When Pa$_2$N$_3$Te [P4/nmm] (element: Te) is calculated with r²SCAN, the main component V$_{zz}$ of the tellurium EFG tensor is -44.64 10²¹ V/m² and the η$_Q$(Te) is 0.00.